Q: What does r2SCAN meta-GGA give for orthorhombic W2B3 [Imm2]?
A: The W 5d partial density of states at the Fermi level per eV per W atom is 0.47 and the B 2p partial density of states at the Fermi level per eV per B atom is 0.086.

Q: What does r²SCAN+rVV10 give for trigonal InSnSe [P-3m1]?
A: The In 5s partial density of states at the Fermi level per eV per In atom is 0.022, the In 5p partial density of states at the Fermi level per eV per In atom is 0.009, the Sn 5s partial density of states at the Fermi level per eV per Sn atom is 0.001, the Sn 5p partial density of states at the Fermi level per eV per Sn atom is 0.14 and the Se 4p partial density of states at the Fermi level per eV per Se atom is 0.022.